- trigonal Sr2OF2 (space group P-3m1, trigonal): r²SCAN position of the strongest Raman peak above 50 cm⁻¹ 189 1/cm, Raman scattering efficiency of the strongest peak above 50 cm⁻¹ 21.9 10⁻⁹ per cm and steradian, total Raman scattering efficiency above 50 cm⁻¹ (excluding LO modes) 34.9 10⁻⁹ per cm and steradian, area of the most intense Raman band as a percentage of the total spectral area 63 %, highest zone-centre vibrational wavenumber excluding the longitudinal-optical (LO) shift 367 1/cm